Computed values

Task: estimate the PET-OMat-S (machine-learned potential) result for GaTl₂YSe₄ (P2/m, No. 10).
Answer: lowest optical phonon at the zone centre (negative if imaginary) -48.53 cm⁻¹

Q: What does MACE-MPA-0 (machine-learned potential) give for Zn₃Cs₂N₂Te (P6/mmm, No. 191)?
A: The lowest optical phonon at the zone centre (negative if imaginary) is -70.12 cm⁻¹.

Q: What does SevenNet-l3i5 (machine-learned potential) give for GaTlSb₂ (P-4m2, No. 115)?
A: The lowest optical phonon at the zone centre (negative if imaginary) is 30.71 cm⁻¹.

Q: What does SevenNet-0 (machine-learned potential) give for Ga₂AsBi (P-4m2, No. 115) (-0.75% biaxial strain in the (110) plane)?
A: The lowest optical phonon at the zone centre (negative if imaginary) is 57.20 cm⁻¹.